Relaxed structures from a DFT study of a Ge vacancy near the interface of SiO2 on Si0.75Ge0.25(001) strained to Si

They can include metastable forms and reference structures, such as a clean host or a free molecule. Learned potentials proposed many of the starting structures, and made any amorphous part.

A periodic cell (Ge19H6O69Si113, charge -3, net moment 1 μB), relaxed in r2SCAN:
207
Lattice="10.8886 0 0 0 10.8886 0 0.5327 0.1803 30.2467" pbc="T T T"
O 2.792 8.233 0.122
O 8.339 2.705 0.258
Si 1.66 7.119 0.613
Si 4.411 4.118 0.687
Si 3.936 9.321 0.65
Si 1.306 1.312 0.773
Si 7.226 1.616 0.834
Si 7.467 7.4 0.785
Si 9.15 9.131 0.796
Si 9.42 3.8 0.884
Si 2.823 5.443 1.852
Si 2.849 0.054 2.017
Si 8.284 5.529 2.014
Si 0.106 8.209 2.001
Si 5.552 8.166 1.956
Si 8.258 10.861 2.137
Si 10.925 2.621 2.22
Si 5.723 2.883 2.167
Si 1.54 4.072 3.337
Si 4.36 6.59 3.299
Si 4.231 1.457 3.362
Si 9.682 6.818 3.397
Si 1.504 9.533 3.374
Si 6.845 9.501 3.429
Si 9.571 1.307 3.55
Si 6.832 4.436 3.575
Si 2.954 8.075 4.612
Si 2.985 2.874 4.783
Si 8.228 2.851 4.758
Ge 0.138 5.402 4.754
Si 8.188 8.057 4.773
Ge 5.51 10.902 4.786
Ge 0.108 10.806 4.86
Ge 6.632 6.399 5.854
Si 4.442 4.327 6.008
Ge 1.561 1.417 6.099
Ge 1.567 6.806 6.118
Si 4.174 9.446 6.121
Si 9.557 9.416 6.14
Ge 6.917 1.432 6.17
Si 9.65 4.05 6.178
Si 8.239 5.44 7.441
Si 5.588 8.057 7.405
Si 0.139 2.701 7.524
Si 5.492 2.804 7.487
Si 2.923 5.378 7.478
Si 10.991 8.127 7.487
Si 2.851 10.852 7.485
Si 8.276 10.855 7.505
Si 4.198 1.37 8.817
Si 1.526 4.06 8.846
Si 9.621 6.752 8.819
Si 1.473 9.492 8.839
Si 6.887 9.459 8.806
Si 9.632 1.342 8.872
Si 6.957 4.051 8.851
Si 4.196 6.814 8.853
Si 2.883 2.715 10.224
Ge 5.567 5.412 10.233
Ge 10.987 5.379 10.217
Si 8.287 8.138 10.164
Si 2.846 8.173 10.23
Ge 5.523 10.862 10.2
Si 8.291 2.716 10.256
Ge 10.99 10.834 10.254
Ge 1.529 1.353 11.638
Ge 1.498 6.766 11.629
Ge 6.966 6.808 11.649
Si 9.583 9.446 11.601
Si 4.157 9.546 11.639
Ge 6.875 1.374 11.654
Si 4.216 4.047 11.653
Si 9.648 4.04 11.665
Si 11.035 2.7 13.012
Si 2.905 5.411 13.029
Si 10.925 8.082 12.97
Si 5.545 8.213 12.958
Si 8.217 10.798 12.951
Si 5.529 2.757 13.122
Si 8.323 5.407 13.057
Si 2.852 10.885 13.098
Si 9.605 1.265 14.216
Si 4.257 6.865 14.335
Si 1.407 9.414 14.283
Si 1.552 4.038 14.376
Si 6.867 9.504 14.396
Si 4.173 1.405 14.529
Si 6.963 4.109 14.46
Si 9.631 6.78 14.463
Si 10.886 10.729 15.56
Si 8.362 2.629 15.659
Si 2.796 8.138 15.669
Ge 11.083 5.397 15.783
Ge 5.766 5.724 15.81
Si 8.254 8.194 15.782
Si 3.019 2.96 15.919
Ge 5.573 10.903 15.877
O 1.052 0.841 16.328
Si 10.059 3.604 16.941
Si 7.295 1.149 17.121
Si 4.204 4.592 17.053
Si 1.808 6.555 17.091
Si 3.951 9.591 17.067
Si 9.399 9.736 17.06
Si 0.794 2.003 17.421
O 2.303 2.613 17.429
Ge 6.921 7.169 17.493
O 3.021 5.589 17.641
O 8.363 10.892 17.643
H 3.03 10.508 17.797
O 5.008 3.973 18.342
H 9.628 3.964 18.307
O 6.81 2.008 18.438
O 1.1 7.196 18.423
O 9.986 8.96 18.399
Si 5.33 8.555 18.593
O 11.2 1.254 18.782
Si 6.316 3.403 19.086
Si 10.626 7.665 19.138
O 7.538 4.476 19.171
O 9.585 6.41 19.194
Si 7.995 6.039 19.37
O 5.914 9.852 19.46
O 4.738 7.54 19.766
Si 10.91 1.253 20.357
O 5.84 3.102 20.594
O 11.038 8.138 20.638
O 9.32 1.192 20.728
O 4.631 0.791 21.03
O 0.657 2.604 20.951
O 7.75 6.342 20.974
Si 5.625 10.41 20.95
O 0.685 10.783 20.964
O 3.252 2.98 21.247
Si 4.556 7.674 21.368
Si 4.714 2.352 21.461
Si 10.918 9.436 21.589
O 7.024 10.903 21.573
O 1.586 4.972 21.658
O 3.033 7.275 21.742
Si 8.582 0.255 21.838
Si 1.784 3.354 21.821
O 4.925 9.202 21.79
O 9.336 9.71 21.84
O 5.515 6.675 22.195
Si 7.018 6.128 22.406
Si 2.324 6.084 22.576
O 6.994 4.566 22.865
O 5.212 2.544 22.993
O 0.768 9.166 22.992
O 8.735 0.95 23.28
O 1.551 2.835 23.33
O 3.464 5.261 23.374
O 7.693 6.987 23.605
O 1.318 6.704 23.669
Si 6.209 3.515 23.83
H 1.988 3.261 24.077
Si 0.648 8.083 24.184
O 9.999 7.778 24.483
Si 8.1 1.215 24.739
O 7.216 2.571 24.664
O 5.346 4.376 24.892
Si 3.926 5.137 24.914
Si 8.567 7.24 24.95
O 7.192 10.817 25.167
O 1.359 8.647 25.495
O 2.756 4.23 25.577
O 4.067 6.604 25.558
O 9.345 1.462 25.733
O 8.721 5.832 25.74
O 7.945 8.388 25.916
O 5.436 8.865 25.988
H 2.829 10.608 26.087
Si 6.883 9.588 26.201
O 0.764 2.72 26.399
Si 4.541 7.685 26.681
Si 2.128 9.459 26.673
Si 10.16 2.259 26.883
Si 2.035 3.595 26.891
O 9.341 3.628 27.189
Si 8.964 5.209 27.229
O 3.224 8.409 27.28
O 3.117 2.642 27.605
O 5.266 4.185 27.646
O 1.055 9.986 27.75
O 6.945 10.229 27.683
O 1.614 4.816 27.837
O 5.394 6.854 27.775
O 5.376 1.466 27.938
O 10.182 6.05 27.902
O 7.585 5.379 28.033
O 10.337 1.21 28.096
Si 4.583 2.837 28.275
Si 6.009 5.46 28.359
Si 6.143 0.276 28.763
Si 0.56 5.567 28.823
Si 11.035 10.808 28.825
O 1.356 6.789 29.499
O 9.94 9.801 29.452
O 5.075 10.222 29.521
H 7.754 7.352 29.581
O 7.173 1.015 29.742
O 10.868 4.485 29.85
O 4.489 3.108 29.854
O 5.768 5.37 29.946
O 1.051 0.42 30.042
H 2.388 2.49 30.093

A periodic cell (Ge19H6O69Si113, charge -1, net moment 1 μB), relaxed in r2SCAN:
207
Lattice="10.8886 0 0 0 10.8886 0 0.5327 0.1803 30.2467" pbc="T T T"
O 2.781 8.232 0.147
O 8.334 2.689 0.283
Si 4.383 4.069 0.606
Si 1.653 7.107 0.601
Si 3.931 9.317 0.639
Si 7.482 7.414 0.729
Si 1.287 1.301 0.752
Si 7.224 1.586 0.817
Si 9.159 9.137 0.762
Si 9.396 3.799 0.895
Si 2.833 5.403 1.818
Si 5.583 8.159 1.929
Si 2.837 0.048 2.002
Si 8.23 5.552 2.008
Si 0.085 8.191 1.991
Si 5.671 2.845 2.108
Si 8.261 10.845 2.132
Si 10.926 2.627 2.21
Si 4.444 6.51 3.217
Si 4.221 1.435 3.35
Si 1.532 4.079 3.328
Si 1.519 9.497 3.347
Si 9.654 6.806 3.398
Si 6.84 9.494 3.429
Si 9.525 1.36 3.529
Si 6.654 4.503 3.469
Si 3.006 8.024 4.633
Si 2.973 2.86 4.753
Si 8.135 2.925 4.766
Ge 0.13 5.405 4.75
Si 8.173 8.055 4.779
Ge 0.1 10.824 4.83
Ge 5.507 10.899 4.784
Ge 6.67 6.472 6.006
Ge 1.554 1.414 6.109
Si 4.392 4.254 6.124
Ge 1.56 6.809 6.115
Si 4.184 9.445 6.127
Si 9.564 9.427 6.15
Ge 6.919 1.423 6.167
Si 9.629 4.067 6.171
Si 11.013 2.711 7.518
Si 5.547 2.779 7.544
Si 2.911 5.435 7.524
Si 8.271 5.447 7.503
Si 5.582 8.1 7.47
Si 11.007 8.146 7.496
Si 2.855 10.851 7.492
Si 8.294 10.874 7.516
Si 4.186 1.372 8.838
Si 9.649 6.782 8.85
Si 6.913 9.494 8.84
Si 9.642 1.356 8.889
Si 1.524 4.055 8.853
Si 6.977 4.065 8.899
Si 4.205 6.838 8.904
Si 1.479 9.505 8.857
Si 2.88 2.722 10.243
Ge 11.009 5.393 10.235
Si 8.303 8.156 10.193
Ge 5.53 10.885 10.225
Si 8.31 2.724 10.287
Ge 5.576 5.425 10.268
Si 2.846 8.197 10.264
Ge 10.998 10.848 10.271
Si 9.597 9.462 11.625
Ge 1.533 1.361 11.66
Ge 6.888 1.388 11.679
Si 4.219 4.055 11.669
Si 9.667 4.055 11.684
Ge 1.51 6.778 11.653
Ge 6.979 6.823 11.671
Si 4.167 9.565 11.662
Si 11.043 2.709 13.033
Si 2.912 5.419 13.048
Si 10.935 8.092 12.989
Si 5.557 8.227 12.975
Si 8.225 10.808 12.972
Si 5.534 2.766 13.137
Si 8.337 5.422 13.073
Si 2.86 10.898 13.117
Si 9.606 1.279 14.234
Si 1.417 9.422 14.296
Si 1.557 4.048 14.394
Si 4.266 6.877 14.351
Si 6.877 9.515 14.414
Si 4.182 1.412 14.547
Si 6.975 4.122 14.477
Si 9.643 6.791 14.482
Si 10.893 10.74 15.571
Si 8.37 2.641 15.682
Si 2.801 8.149 15.683
Ge 11.09 5.404 15.801
Ge 5.766 5.727 15.822
Si 8.265 8.205 15.794
Si 3.022 2.965 15.935
Ge 5.578 10.909 15.89
O 1.065 0.868 16.305
Si 10.07 3.611 16.962
Si 7.297 1.155 17.137
Si 4.206 4.595 17.068
Si 1.812 6.566 17.108
Si 3.954 9.602 17.078
Si 9.411 9.746 17.078
Si 0.801 2.001 17.432
O 2.311 2.616 17.438
Ge 6.93 7.168 17.49
O 3.027 5.6 17.642
O 8.367 10.898 17.643
H 3.027 10.524 17.793
O 5.016 3.978 18.343
H 9.641 3.977 18.326
O 6.803 2.006 18.446
O 1.101 7.206 18.431
O 9.991 8.964 18.408
Si 5.333 8.556 18.597
O 11.192 1.221 18.764
Si 6.318 3.404 19.099
O 7.546 4.471 19.155
O 9.586 6.417 19.192
Si 10.629 7.67 19.157
Si 8.002 6.029 19.375
O 5.929 9.849 19.449
O 4.744 7.533 19.753
Si 10.911 1.245 20.348
O 5.84 3.113 20.602
O 9.322 1.188 20.721
O 11.038 8.141 20.653
O 0.662 2.61 20.901
Si 5.63 10.41 20.942
O 4.639 0.794 21.005
O 7.739 6.333 20.967
O 0.692 10.784 20.964
O 3.25 2.978 21.237
Si 4.552 7.673 21.359
Si 4.709 2.349 21.457
O 1.58 4.976 21.62
Si 10.927 9.444 21.603
O 7.028 10.896 21.566
O 3.026 7.278 21.719
Si 8.583 0.258 21.838
Si 1.775 3.358 21.79
O 4.923 9.202 21.772
O 9.345 9.718 21.858
O 5.506 6.673 22.186
Si 7.005 6.119 22.402
Si 2.315 6.083 22.545
O 6.979 4.561 22.867
O 5.206 2.529 22.99
O 0.782 9.174 23.003
O 8.72 0.967 23.276
O 1.518 2.842 23.297
O 3.452 5.255 23.345
O 1.315 6.698 23.648
O 7.683 6.982 23.597
Si 6.193 3.507 23.829
H 1.943 3.275 24.045
Si 0.649 8.072 24.176
O 9.998 7.768 24.464
Si 8.085 1.217 24.734
O 7.197 2.571 24.678
O 5.317 4.366 24.885
Si 3.909 5.147 24.883
Si 8.569 7.231 24.93
O 7.189 10.813 25.17
O 4.066 6.615 25.524
O 1.347 8.611 25.508
O 2.722 4.278 25.573
O 9.327 1.454 25.738
O 8.722 5.821 25.726
O 7.952 8.373 25.91
O 5.441 8.86 25.992
H 2.826 10.586 26.061
Si 6.894 9.573 26.186
O 0.759 2.711 26.365
Si 4.542 7.675 26.659
Si 2.134 9.439 26.657
Si 10.16 2.255 26.861
Si 2.029 3.58 26.86
O 9.355 3.626 27.2
Si 8.974 5.206 27.208
O 3.233 8.398 27.282
O 3.131 2.611 27.528
O 5.308 4.139 27.616
O 6.968 10.195 27.686
O 5.385 6.821 27.753
O 1.08 9.979 27.758
O 5.377 1.42 27.914
O 1.609 4.736 27.894
O 10.201 6.048 27.879
O 7.605 5.381 28.038
O 10.358 1.218 28.092
Si 4.587 2.8 28.206
Si 6.021 5.433 28.318
Si 6.155 0.246 28.737
Si 0.556 5.556 28.811
Si 11.042 10.805 28.799
O 9.936 9.802 29.43
O 1.38 6.765 29.494
H 7.749 7.354 29.535
O 5.101 10.195 29.532
O 7.165 1.005 29.734
O 4.449 3.07 29.791
O 10.817 4.553 29.895
O 5.759 5.332 29.914
O 1.022 0.393 30.064
H 2.363 2.476 30.066

A periodic cell (Ge19H6O69Si113), relaxed in r2SCAN:
207
Lattice="10.8886 0 0 0 10.8886 0 0.5327 0.1803 30.2467" pbc="T T T"
O 2.76 8.248 0.148
O 8.377 2.646 0.273
Si 4.391 4.082 0.594
Si 1.648 7.109 0.595
Si 3.923 9.326 0.623
Si 1.291 1.29 0.731
Si 7.471 7.397 0.71
Si 9.152 9.118 0.744
Si 7.249 1.553 0.783
Si 9.44 3.767 0.855
Si 2.839 5.417 1.821
Si 8.268 5.524 1.948
Si 5.575 8.166 1.907
Si 2.838 0.056 2.001
Si 0.072 8.188 1.992
Si 5.688 2.806 2.055
Si 8.27 10.82 2.13
Si 0.072 2.623 2.21
Si 4.391 6.586 3.215
Si 4.236 1.446 3.342
Si 1.547 4.099 3.332
Si 1.506 9.51 3.333
Si 6.767 4.384 3.385
Si 9.642 6.778 3.383
Si 6.816 9.491 3.417
Si 9.553 1.338 3.505
Si 2.973 8.057 4.633
Si 3.051 2.939 4.741
Si 8.175 2.882 4.75
Si 8.104 7.991 4.744
Ge 0.13 5.408 4.755
Ge 0.105 10.825 4.827
Ge 5.502 10.902 4.786
Ge 1.585 1.456 6.106
Ge 6.586 6.441 6.149
Ge 1.549 6.822 6.117
Si 9.53 9.399 6.143
Si 4.158 9.467 6.127
Ge 6.923 1.422 6.161
Si 9.633 4.056 6.163
Si 4.515 4.394 6.191
Si 11.017 2.716 7.521
Si 8.263 5.387 7.532
Si 2.91 5.477 7.547
Si 5.511 8.128 7.521
Si 10.991 8.15 7.498
Si 2.843 10.871 7.499
Si 8.289 10.869 7.513
Si 5.578 2.793 7.559
Si 4.177 1.392 8.837
Si 9.628 6.789 8.847
Si 9.644 1.352 8.888
Si 1.528 4.058 8.854
Si 1.463 9.518 8.859
Si 6.913 9.5 8.85
Si 6.979 4.045 8.956
Si 4.172 6.856 8.963
Ge 10.999 5.396 10.229
Si 8.29 8.155 10.205
Ge 5.521 10.898 10.224
Si 2.876 2.732 10.254
Si 8.323 2.707 10.315
Ge 5.57 5.432 10.292
Si 2.816 8.222 10.295
Ge 10.991 10.853 10.282
Si 9.589 9.465 11.633
Ge 1.528 1.366 11.667
Ge 6.885 1.382 11.692
Si 4.211 4.059 11.684
Si 9.673 4.056 11.694
Ge 1.487 6.784 11.663
Ge 6.974 6.828 11.69
Si 4.16 9.582 11.672
Si 11.044 2.714 13.045
Si 10.921 8.095 13.003
Si 5.55 8.238 12.983
Si 8.217 10.805 12.984
Si 5.531 2.766 13.145
Si 2.899 5.426 13.053
Si 8.338 5.424 13.082
Si 2.855 10.908 13.129
Si 9.6 1.283 14.238
Si 1.412 9.426 14.301
Si 1.554 4.052 14.406
Si 4.256 6.885 14.353
Si 6.872 9.516 14.428
Si 6.974 4.123 14.484
Si 9.638 6.792 14.497
Si 4.179 1.416 14.558
Si 10.89 10.745 15.575
Si 8.368 2.644 15.692
Si 2.797 8.155 15.689
Ge 11.086 5.405 15.812
Ge 5.763 5.734 15.82
Si 8.261 8.208 15.804
Si 3.021 2.969 15.944
Ge 5.572 10.911 15.901
O 1.065 0.881 16.291
Si 10.07 3.611 16.974
Si 7.293 1.157 17.146
Si 4.205 4.601 17.071
Si 1.81 6.572 17.115
Si 3.948 9.606 17.088
Si 9.411 9.75 17.088
Si 0.802 1.998 17.437
O 2.31 2.616 17.442
Ge 6.927 7.17 17.494
O 3.028 5.607 17.64
O 8.365 10.901 17.643
H 3.017 10.531 17.793
O 5.022 3.986 18.339
H 9.639 3.978 18.334
O 6.799 2.009 18.449
O 1.101 7.213 18.433
O 9.993 8.968 18.411
Si 5.331 8.56 18.605
O 11.192 1.204 18.756
Si 6.318 3.409 19.104
O 7.549 4.472 19.149
O 9.586 6.421 19.185
Si 10.629 7.674 19.164
Si 8.005 6.028 19.376
O 5.93 9.854 19.446
O 4.75 7.531 19.755
Si 10.914 1.241 20.345
O 5.836 3.122 20.604
O 9.325 1.185 20.715
O 11.039 8.142 20.658
O 0.665 2.614 20.876
Si 5.633 10.415 20.944
O 4.642 0.798 21.001
O 7.739 6.335 20.963
O 0.697 10.784 20.967
O 3.25 2.981 21.236
Si 4.556 7.675 21.363
Si 4.708 2.352 21.459
O 1.578 4.98 21.615
Si 10.93 9.445 21.609
O 7.032 10.9 21.565
O 3.029 7.279 21.716
Si 8.588 0.26 21.837
Si 1.77 3.36 21.779
O 4.925 9.206 21.769
O 9.348 9.719 21.86
O 5.512 6.678 22.191
Si 7.01 6.117 22.401
Si 2.319 6.083 22.54
O 6.986 4.558 22.86
O 5.207 2.53 22.992
O 0.785 9.172 23.008
O 8.729 0.972 23.272
O 1.499 2.84 23.282
O 3.461 5.25 23.33
O 7.696 6.974 23.593
O 1.331 6.698 23.653
Si 6.2 3.507 23.824
H 1.944 3.255 24.028
Si 0.658 8.069 24.179
O 10.009 7.758 24.475
Si 8.087 1.215 24.727
O 7.202 2.571 24.678
O 5.33 4.372 24.881
Si 3.913 5.137 24.868
Si 8.576 7.225 24.928
O 7.188 10.809 25.155
O 2.736 4.244 25.544
O 4.048 6.599 25.529
O 1.351 8.615 25.514
O 9.322 1.442 25.746
O 8.724 5.817 25.732
O 7.952 8.366 25.904
O 5.437 8.847 25.956
H 2.825 10.596 26.069
Si 6.887 9.563 26.158
O 0.756 2.708 26.365
Si 4.54 7.671 26.64
Si 2.141 9.441 26.658
Si 2.034 3.576 26.837
Si 10.159 2.248 26.86
O 9.355 3.618 27.209
Si 8.972 5.197 27.209
O 3.244 8.403 27.282
O 3.124 2.611 27.533
O 5.299 4.148 27.618
O 5.395 6.831 27.742
O 6.942 10.179 27.664
O 1.63 4.764 27.846
O 1.096 9.972 27.777
O 5.384 1.437 27.927
O 10.191 6.037 27.902
O 7.605 5.371 28.046
O 10.366 1.212 28.096
Si 4.578 2.81 28.205
Si 6.019 5.442 28.306
Si 6.154 0.239 28.716
Si 0.573 5.541 28.789
Si 11.039 10.795 28.798
O 9.927 9.787 29.42
O 1.375 6.75 29.503
H 7.727 7.353 29.519
O 5.088 10.211 29.527
O 7.198 0.961 29.712
O 4.429 3.09 29.792
O 10.881 4.49 29.861
O 5.755 5.351 29.909
H 2.357 2.441 30.018
O 0.988 0.371 30.096

A periodic cell (Ge19H6O69Si113, charge +1, net moment 1 μB), relaxed in r2SCAN:
207
Lattice="10.8886 0 0 0 10.8886 0 0.5327 0.1803 30.2467" pbc="T T T"
O 2.8 8.252 0.138
O 8.316 2.747 0.288
Si 1.658 7.149 0.572
Si 3.935 9.349 0.611
Si 1.287 1.309 0.683
Si 4.437 4.139 0.652
Si 9.133 9.144 0.723
Si 7.223 1.648 0.846
Si 7.463 7.397 0.755
Si 9.4 3.83 0.892
Si 2.829 5.434 1.856
Si 0.092 8.237 1.944
Si 5.592 8.211 1.947
Si 2.848 0.088 1.961
Si 8.267 5.57 2.059
Si 8.276 10.873 2.095
Si 0.057 2.637 2.161
Si 5.7 2.939 2.218
Si 4.202 6.808 3.229
Si 4.235 1.438 3.333
Si 1.51 4.082 3.314
Si 1.491 9.567 3.293
Si 9.735 6.833 3.361
Si 6.859 9.556 3.403
Si 9.592 1.325 3.482
Si 6.91 4.431 3.655
Si 2.876 2.762 4.704
Ge 0.139 5.405 4.747
Si 8.274 8.139 4.675
Si 2.875 8.154 4.672
Si 8.273 2.801 4.8
Ge 0.094 10.812 4.82
Ge 5.509 10.909 4.777
Ge 6.879 6.558 5.84
Ge 1.523 1.357 6.125
Si 4.188 4.054 6.142
Ge 1.53 6.812 6.123
Si 4.17 9.475 6.117
Ge 6.934 1.391 6.166
Si 9.695 4.024 6.173
Si 9.585 9.437 6.163
Si 5.54 8.02 7.367
Si 0.135 2.671 7.547
Si 5.546 2.736 7.527
Si 2.871 5.417 7.514
Si 8.275 5.365 7.452
Si 10.991 8.128 7.507
Si 2.848 10.834 7.512
Si 8.283 10.845 7.521
Si 4.176 1.348 8.843
Si 9.614 6.76 8.822
Si 6.903 9.419 8.784
Si 9.628 1.328 8.897
Si 1.512 4.025 8.867
Si 6.944 4.049 8.876
Si 4.206 6.787 8.871
Si 1.47 9.484 8.863
Ge 10.974 5.361 10.222
Si 8.278 8.118 10.181
Si 2.846 8.162 10.239
Ge 5.517 10.822 10.193
Si 2.88 2.704 10.252
Si 8.289 2.703 10.271
Ge 5.568 5.404 10.267
Ge 10.99 10.825 10.278
Ge 6.874 1.348 11.649
Ge 1.492 6.753 11.628
Si 9.579 9.434 11.611
Ge 1.524 1.341 11.659
Si 4.213 4.034 11.67
Si 9.64 4.028 11.679
Ge 6.965 6.798 11.674
Si 4.154 9.527 11.651
Si 11.029 2.688 13.026
Si 2.894 5.399 13.035
Si 10.923 8.068 12.976
Si 5.545 8.204 12.974
Si 8.211 10.782 12.958
Si 5.528 2.731 13.123
Si 8.324 5.399 13.074
Si 2.852 10.87 13.108
Si 9.59 1.257 14.22
Si 4.251 6.855 14.345
Si 1.405 9.4 14.286
Si 1.544 4.03 14.385
Si 6.865 9.496 14.411
Si 4.174 1.386 14.537
Si 6.963 4.096 14.472
Si 9.634 6.77 14.478
Si 10.88 10.722 15.562
Si 8.362 2.62 15.675
Si 2.792 8.131 15.677
Ge 11.079 5.384 15.795
Ge 5.757 5.709 15.815
Si 8.253 8.186 15.787
Si 3.015 2.945 15.922
Ge 5.567 10.89 15.889
O 1.047 0.862 16.28
Si 10.06 3.592 16.956
Si 7.287 1.141 17.138
Si 4.199 4.573 17.066
Si 1.802 6.549 17.105
Si 3.937 9.589 17.074
Si 9.402 9.727 17.076
Si 0.794 1.982 17.427
O 2.304 2.596 17.416
Ge 6.917 7.159 17.491
O 3.017 5.579 17.624
O 8.357 10.881 17.627
H 2.998 10.521 17.757
O 5.014 3.959 18.331
H 9.616 3.968 18.309
O 6.802 1.999 18.437
O 1.094 7.192 18.418
O 9.988 8.948 18.393
Si 5.316 8.555 18.606
O 11.192 1.207 18.757
Si 6.316 3.396 19.101
O 7.541 4.468 19.14
O 9.581 6.407 19.177
Si 10.626 7.659 19.157
Si 8.001 6.019 19.379
O 5.912 9.854 19.438
O 4.734 7.528 19.754
Si 10.922 1.237 20.349
O 5.846 3.114 20.603
O 11.037 8.134 20.645
O 9.333 1.184 20.717
O 0.681 2.602 20.891
Si 5.632 10.412 20.943
O 4.648 0.8 21.014
O 7.739 6.335 20.964
O 0.703 10.773 20.954
O 3.264 2.985 21.25
Si 4.547 7.673 21.366
Si 4.72 2.353 21.471
O 1.587 4.97 21.644
Si 10.934 9.438 21.6
O 7.039 10.888 21.553
O 3.025 7.273 21.731
Si 8.592 0.254 21.835
Si 1.783 3.351 21.797
O 4.923 9.203 21.766
O 9.355 9.715 21.858
O 5.51 6.678 22.188
Si 7.01 6.133 22.406
Si 2.32 6.08 22.566
O 6.99 4.578 22.877
O 5.224 2.54 23.001
O 0.79 9.164 22.998
O 8.726 0.967 23.272
O 1.519 2.824 23.301
O 3.464 5.265 23.374
O 7.687 7.007 23.596
O 1.322 6.695 23.671
Si 6.21 3.521 23.837
H 1.962 3.246 24.043
Si 0.655 8.074 24.179
O 10.005 7.779 24.487
Si 8.103 1.236 24.728
O 7.223 2.592 24.685
O 5.34 4.371 24.91
Si 3.937 5.16 24.905
Si 8.567 7.255 24.932
O 7.204 10.841 25.187
O 1.355 8.627 25.51
O 2.759 4.29 25.615
O 4.108 6.626 25.557
O 9.348 1.474 25.736
O 8.703 5.842 25.735
O 7.955 8.393 25.925
O 5.451 8.905 26.042
H 2.832 10.609 26.076
Si 6.913 9.606 26.201
O 0.785 2.716 26.39
Si 4.556 7.704 26.68
Si 2.141 9.452 26.652
Si 10.174 2.276 26.858
Si 2.045 3.598 26.882
O 9.38 3.652 27.214
Si 8.974 5.227 27.204
O 3.234 8.414 27.297
O 3.131 2.653 27.615
O 5.299 4.189 27.682
O 7.003 10.254 27.704
O 5.399 6.871 27.802
O 1.085 9.986 27.767
O 1.599 4.752 27.913
O 10.193 6.085 27.886
O 5.379 1.472 27.966
O 10.355 1.239 28.104
O 7.619 5.397 28.069
Si 4.591 2.849 28.272
Si 6.037 5.483 28.346
Si 6.171 0.287 28.744
Si 0.552 5.591 28.797
Si 11.026 10.809 28.778
O 9.909 9.797 29.401
O 1.399 6.79 29.486
O 5.128 10.204 29.527
H 7.73 7.304 29.574
O 7.122 1.052 29.806
O 4.489 3.116 29.879
O 10.815 4.63 29.928
H 2.357 2.447 29.96
O 5.795 5.395 29.96
O 0.976 0.368 30.089
